Formula & Case & Functional & Remark & Result \\
\hline
amorphous In-Ga-Zn-O (In:Ga:Zn = 1:3:6) & O atom (bonded to 2 Ga and 1 Zn at 1.89 to 1.94 Å), pristine structure from quench run 6 & HSE06 on r2SCAN geometries & such values missed their lab check; a learned potential made the glass & ¹⁷O quadrupolar coupling constant C_Q 5.65 MHz \\
amorphous indium-gallium oxide (1:5 In:Ga) & O atom (bonded to 3 Ga; 2.64 Å from the defect) at an O vacancy with two H 3.9 and 4.1 Å away (charge 0; as two H on metals; the missing O was bonded to 3 Ga; the metals nearest to the vacant site are Ga at 2.1 Å, Ga at 2.1 Å, Ga at 2.8 Å, Ga at 2.9 Å and Ga at 2.9 Å) & DFT (r2SCAN) & such values missed their lab check; a learned potential made the glass; includes a lasting rearrangement of the glass & ¹⁷O quadrupolar coupling constant C_Q 4.63 MHz; EFG tensor asymmetry 0.85 \\
amorphous In-Ga-Zn-O (In:Ga:Zn = 3:2:1) & O atom (bonded to 2 In and 2 Ga at 1.92 to 2.30 Å), pristine structure from quench run 8 & DFT (r2SCAN) & such values missed their lab check; a learned potential made the glass & ¹⁷O quadrupolar coupling constant C_Q 3.31 MHz; EFG tensor asymmetry 0.74 \\
amorphous In-Ga-Zn-O (In:Ga:Zn = 3:1:2) & O atom (bonded to 1 In and 2 Zn; 2.51 Å from the defect) at interstitial H (charge -1; as H on metal; nearest metals Ga at 1.7 Å, In at 1.9 Å, In at 2.3 Å, Zn at 3.2 Å and Ga at 3.5 Å) & DFT (r2SCAN) & such values missed their lab check; a learned potential made the glass; usually not the lowest form at this charge & ¹⁷O quadrupolar coupling constant C_Q 4.37 MHz; EFG tensor asymmetry 0.38 \\
amorphous gallium-zinc oxide (5:1 Ga:Zn) & O atom (bonded to 2 Ga; to 3 Ga without the defect; 3.83 Å from the defect) at an O vacancy (charge +2; the missing O was bonded to 3 Ga; nearest metals Ga at 1.8 Å, Ga at 2.4 Å, Ga at 2.6 Å, Ga at 2.9 Å and Ga at 3.3 Å) & HSE06 on r2SCAN geometries & such values missed their lab check; a learned potential made the glass; includes a lasting rearrangement of the glass & ¹⁷O quadrupolar coupling constant C_Q 5.84 MHz \\
amorphous In-Ga-Zn-O (In:Ga:Zn = 1:1:4) & O atom (bonded to 1 In, 1 Ga and 1 Zn; 2.84 Å from the defect) at interstitial H (charge -1; as H on metal; nearest metals Zn at 1.6 Å, Zn at 1.7 Å, Ga at 3.0 Å, Ga at 3.1 Å and Zn at 3.6 Å) & LAK on r2SCAN geometries & such values missed their lab check; a learned potential made the glass; usually not the lowest form at this charge & ¹⁷O quadrupolar coupling constant C_Q 4.02 MHz \\
amorphous In-Ga-Zn-O (In:Ga:Zn = 4:1:1) & O atom (bonded to 4 In; 3.80 Å from the defect) at an O vacancy holding one H (charge -1; as H on metal; the missing O was bonded to 4 In; nearest metals In at 1.9 Å, In at 1.9 Å, In at 2.2 Å, In at 2.7 Å and In at 3.9 Å) & DFT (r2SCAN) & such values missed their lab check; a learned potential made the glass; it may ionize in a larger cell; metals trap two of the electrons, and in HSE06 such forms are almost never as stable as charge +1 & ¹⁷O quadrupolar coupling constant C_Q 1.84 MHz; EFG tensor asymmetry 0.68 \\
amorphous In-Ga-Zn oxide (In:Ga:Zn = 1:4:1) & O atom (bonded to 3 Ga at 1.82 to 2.01 Å), defect-free, quenched sample 7 & DFT (r2SCAN) & such values missed their lab check; a learned potential made the glass & ¹⁷O quadrupolar coupling constant C_Q 4.97 MHz; EFG tensor asymmetry 0.41 \\
amorphous Ga-Zn oxide (Ga:Zn = 2:1) & O atom (bonded to 3 Ga; 2.72 Å from the defect) at interstitial H (charge -1; as H on metal; nearest metals Ga at 1.6 Å, Zn at 1.8 Å, Zn at 3.0 Å, Ga at 3.4 Å and Ga at 3.4 Å) & LAK on r2SCAN geometries & such values missed their lab check; a learned potential made the glass; usually not the lowest form at this charge & ¹⁷O quadrupolar coupling constant C_Q 5.40 MHz \\
amorphous gallium-zinc oxide (1:2 Ga:Zn) & O atom (bonded to 2 Ga and 1 Zn; 3.37 Å from the defect) at an O vacancy holding two H (charge +2; as one H on metal and a hydroxyl; the missing O was bonded to 2 Ga and 1 Zn; nearest metals Ga at 1.9 Å, Ga at 1.9 Å, Ga at 2.9 Å, Zn at 3.0 Å and Zn at 3.3 Å) & HSE06 on r2SCAN geometries & such values missed their lab check; a learned potential made the glass & ¹⁷O quadrupolar coupling constant C_Q 5.11 MHz \\
amorphous InGaZnO4 cooled from the melt at 3 K/ps & O atom (bonded to 1 In and 3 Zn; 3.58 Å from the defect) at an O vacancy holding one H (charge -1; as H on metal; the missing O was bonded to 2 In and 1 Zn; nearest metals In at 1.8 Å, In at 1.9 Å, Zn at 2.2 Å, Ga at 3.3 Å and Zn at 3.5 Å) & HSE06 on r2SCAN geometries & such values missed their lab check; a learned potential made the glass; it may ionize in a larger cell; metals trap two of the electrons, and in HSE06 such forms are almost never as stable as charge +1 & ¹⁷O quadrupolar coupling constant C_Q -2.44 MHz \\
amorphous indium-zinc oxide (5:1 In:Zn) & O atom (bonded to 3 In and 1 Zn at 1.95 to 2.23 Å), pristine structure from quench run 4 & HSE06 on r2SCAN geometries & such values missed their lab check; a learned potential made the glass & ¹⁷O quadrupolar coupling constant C_Q 2.77 MHz \\
amorphous In-Ga-Zn-O (In:Ga:Zn = 1:1:2) & O atom (neighbours Zn at 1.87 Å (which has 3 O), Zn at 2.06 Å (4 O), In at 2.23 Å (5 O), In at 2.30 Å (5 O); 3.11 Å from the defect) at an O vacancy (charge +2; the missing O was bonded to 2 In and 2 Zn; nearest metals Zn at 2.3 Å, In at 2.3 Å, In at 2.4 Å, Zn at 2.9 Å and Zn at 3.2 Å) & LAK on r2SCAN geometries & such values missed their lab check; a learned potential made the glass; includes a lasting rearrangement of the glass & ¹⁷O quadrupolar coupling constant C_Q -2.39 MHz; EFG tensor asymmetry 0.47 \\
amorphous gallium-zinc oxide (1:5 Ga:Zn) & O atom (bonded to 4 Zn; 3.37 Å from the defect) at an O vacancy (charge +2; the missing O was bonded to 1 Ga and 3 Zn; nearest metals Zn at 1.8 Å, Zn at 2.1 Å, Zn at 2.3 Å, Ga at 2.5 Å and Zn at 3.2 Å) & LAK on r2SCAN geometries & such values missed their lab check; a learned potential made the glass & ¹⁷O quadrupolar coupling constant C_Q 2.48 MHz \\
amorphous indium-zinc oxide (2:1 In:Zn) & O atom (bonded to 4 In; 3.98 Å from the defect) at two interstitial H from a split H2 (charge 0; as one H on metal and a hydroxyl; the metals nearest to either H are Zn at 1.8 Å, In at 2.0 Å, Zn at 2.5 Å, In at 2.6 Å and In at 2.6 Å) & LAK on r2SCAN geometries & such values missed their lab check; a learned potential made the glass & ¹⁷O quadrupolar coupling constant C_Q -2.02 MHz \\
amorphous indium-gallium oxide (1:1 In:Ga) & O atom (bonded to 2 In and 1 Ga; 3.78 Å from the defect) at an O vacancy (charge +2; the missing O was bonded to 3 In and 1 Ga; nearest metals In at 2.3 Å, Ga at 2.4 Å, In at 2.6 Å, In at 2.8 Å and In at 3.8 Å) & LAK on r2SCAN geometries & such values missed their lab check; a learned potential made the glass & ¹⁷O quadrupolar coupling constant C_Q 4.78 MHz \\
amorphous In-Zn oxide (In:Zn = 1:1) & O atom (bonded to 2 In and 2 Zn; 2.91 Å from the defect) at an O vacancy (charge 0; the missing O was bonded to 2 In and 2 Zn; nearest metals Zn at 1.7 Å, In at 1.8 Å, In at 2.1 Å, Zn at 2.3 Å and Zn at 3.0 Å) & DFT (r2SCAN) & such values missed their lab check; a learned potential made the glass & ¹⁷O quadrupolar coupling constant C_Q 3.47 MHz; EFG tensor asymmetry 0.84 \\
amorphous In-Zn oxide (In:Zn = 1:5) & O atom (bonded to 2 In and 1 Zn; 2.96 Å from the defect) at an O vacancy holding one H (charge -1; as H on metal; the missing O was bonded to 2 In and 2 Zn; nearest metals Zn at 1.8 Å, In at 2.3 Å, In at 2.4 Å, Zn at 2.7 Å and Zn at 3.6 Å) & DFT (r2SCAN) & such values missed their lab check; a learned potential made the glass; it may ionize in a larger cell; metals trap two of the electrons, and in HSE06 such forms are almost never as stable as charge +1 & ¹⁷O quadrupolar coupling constant C_Q 4.89 MHz; EFG tensor asymmetry 0.44 \\
amorphous In-Ga-Zn-O (In:Ga:Zn = 1:3:2) & O atom (bonded to 2 In and 1 Ga; to 2 In and 2 Ga without the defect; 3.89 Å from the defect) at an O vacancy holding one H (charge -1; as H on metal; the missing O was bonded to 2 Ga and 1 Zn; nearest metals Ga at 1.5 Å, Ga at 1.6 Å, Zn at 2.0 Å, Ga at 3.5 Å and Zn at 3.5 Å) & DFT (r2SCAN) & such values missed their lab check; a learned potential made the glass; metals trap two of the electrons, and in HSE06 such forms are almost never as stable as charge +1; the sign means little, as η is near 1 & ¹⁷O quadrupolar coupling constant C_Q -3.49 MHz; EFG tensor asymmetry 0.99 \\
amorphous indium-gallium oxide (1:2 In:Ga) & O atom (bonded to 3 Ga at 1.87 to 1.93 Å), pristine structure from quench run 4 & DFT (r2SCAN) & such values missed their lab check; a learned potential made the glass & ¹⁷O quadrupolar coupling constant C_Q 4.99 MHz; EFG tensor asymmetry 0.07 \\
amorphous indium-gallium oxide (2:1 In:Ga) & O atom (bonded to 4 In; 3.86 Å from the defect) at interstitial H (charge -1; as a hydroxyl; nearest metals In at 2.5 Å, In at 2.6 Å, In at 2.7 Å, Ga at 2.8 Å and Ga at 3.1 Å) & LAK on r2SCAN geometries & such values missed their lab check; a learned potential made the glass; metals trap two of the electrons, and in HSE06 such forms are almost never as stable as charge +1; includes a lasting rearrangement of the glass & ¹⁷O quadrupolar coupling constant C_Q 2.37 MHz \\
amorphous In-Ga-Zn oxide (In:Ga:Zn = 2:1:2) & O atom (bonded to 1 In, 1 Ga and 1 Zn; 3.01 Å from the defect) at interstitial H (charge -1; as a hydroxyl; nearest metals Ga at 2.3 Å, Ga at 2.5 Å, Ga at 2.6 Å, Zn at 2.6 Å and In at 2.6 Å) & HSE06 on r2SCAN geometries & such values missed their lab check; a learned potential made the glass; metals trap two of the electrons, and in HSE06 such forms are almost never as stable as charge +1; includes a lasting rearrangement of the glass & ¹⁷O quadrupolar coupling constant C_Q 4.28 MHz \\
amorphous In-Ga-Zn oxide (In:Ga:Zn = 1:2:1) & O atom (bonded to 1 In, 2 Ga and 1 Zn; 3.28 Å from the defect) at an O vacancy (charge 0; the missing O was bonded to 2 In, 1 Ga and 1 Zn; nearest metals Zn at 1.7 Å, In at 2.1 Å, In at 2.1 Å, Ga at 2.5 Å and In at 3.3 Å) & DFT (r2SCAN) & such values missed their lab check; a learned potential made the glass & ¹⁷O quadrupolar coupling constant C_Q -2.15 MHz; EFG tensor asymmetry 0.68 \\
amorphous In-Ga-Zn oxide (In:Ga:Zn = 2:1:3) & O atom (bonded to 4 Zn; 3.04 Å from the defect) at interstitial H (charge -1; as H on metal; nearest metals Zn at 1.7 Å, Ga at 1.8 Å, In at 2.6 Å, Ga at 3.0 Å and Zn at 3.0 Å) & LAK on r2SCAN geometries & such values missed their lab check; a learned potential made the glass; usually not the lowest form at this charge & ¹⁷O quadrupolar coupling constant C_Q -1.71 MHz \\
amorphous Ga2O3 & O atom (bonded to 3 Ga; 3.30 Å from the defect) at an O vacancy with one H 2.9 Å away (charge -1; as H on metal; the missing O was bonded to 3 Ga; the metals nearest to the vacant site are Ga at 1.3 Å, Ga at 1.6 Å, Ga at 2.6 Å, Ga at 3.5 Å and Ga at 3.5 Å) & HSE06 on r2SCAN geometries & such values missed their lab check; a learned potential made the glass; metals trap two of the electrons & ¹⁷O quadrupolar coupling constant C_Q 5.90 MHz \\
amorphous indium-zinc oxide (1:3 In:Zn) & O atom (bonded to 1 In and 3 Zn; 2.92 Å from the defect) at an O vacancy holding one H (charge +1; as H on metal; the missing O was bonded to 4 Zn; nearest metals Zn at 1.9 Å, Zn at 2.0 Å, Zn at 2.1 Å, Zn at 2.7 Å and Zn at 3.4 Å) & HSE06 on r2SCAN geometries & such values missed their lab check; a learned potential made the glass & ¹⁷O quadrupolar coupling constant C_Q -2.14 MHz \\
amorphous In-Ga-Zn-O (In:Ga:Zn = 2:3:1) & O atom (bonded to 2 In, 1 Ga and 1 Zn; 3.58 Å from the defect) at interstitial H (charge +1; as a hydroxyl; nearest metals Ga at 2.5 Å, Zn at 2.6 Å, Zn at 2.8 Å, In at 2.9 Å and In at 2.9 Å) & LAK on r2SCAN geometries & such values missed their lab check; a learned potential made the glass & ¹⁷O quadrupolar coupling constant C_Q -2.09 MHz \\
amorphous gallium-zinc oxide (1:1 Ga:Zn) & O atom (bonded to 4 Zn; 3.50 Å from the defect) at interstitial H (charge -1; as a hydroxyl; nearest metals Zn at 2.6 Å, Ga at 2.6 Å, Zn at 2.7 Å, Zn at 2.8 Å and Ga at 2.9 Å) & DFT (r2SCAN) & such values missed their lab check; a learned potential made the glass; metals trap two of the electrons & ¹⁷O quadrupolar coupling constant C_Q -0.70 MHz; EFG tensor asymmetry 0.23 \\
amorphous In2O3 & O atom (bonded to 4 In at 2.10 to 2.33 Å) (the higher in coupling of 2 such), pristine structure from quench run 5 & HSE06 on r2SCAN geometries & such values missed their lab check; a learned potential made the glass & ¹⁷O quadrupolar coupling constant C_Q 2.03 MHz \\
amorphous In-Ga-Zn-O (In:Ga:Zn = 10:1:1) & O atom (bonded to 3 In and 1 Zn; 2.79 Å from the defect) at an O vacancy holding one H (charge +1; as H on metal; the missing O was bonded to 4 In; nearest metals In at 2.0 Å, In at 2.5 Å, In at 2.6 Å, In at 3.4 Å and In at 4.2 Å) & HSE06 on r2SCAN geometries & such values missed their lab check; a learned potential made the glass & ¹⁷O quadrupolar coupling constant C_Q 2.73 MHz \\
amorphous In-Ga-Zn-O (In:Ga:Zn = 5:1:3) & O atom (bonded to 3 In at 2.04 to 2.10 Å), pristine structure from quench run 5 & DFT (r2SCAN) & such values missed their lab check; a learned potential made the glass & ¹⁷O quadrupolar coupling constant C_Q 3.98 MHz; EFG tensor asymmetry 0.27 \\
amorphous In-Ga-Zn-O (In:Ga:Zn = 5:1:6) & O atom (bonded to 1 In and 3 Zn at 1.96 to 2.12 Å), pristine structure from quench run 5 & DFT (r2SCAN) & such values missed their lab check; a learned potential made the glass & ¹⁷O quadrupolar coupling constant C_Q 2.11 MHz; EFG tensor asymmetry 0.09 \\